Within PBEsol ΔSCF on r2SCAN+rVV10 geometries, a surface Zn atom (bonded to O and 2 F, and to O of the adsorbate; 0.9 Å below the adsorbate-free surface's top heavy atom) beside intact adsorbed EtOH on fluorinated wurtzite ZnO(10-10) with 11.9 F per nm² (coverage 0.75 per nm²) (remark: its lab check passed, but had no case like this; the surface is metastable, as it has a lower form) is found to have a Zn 2p3/2 binding energy shift relative to the substrate peak of -0.06 eV.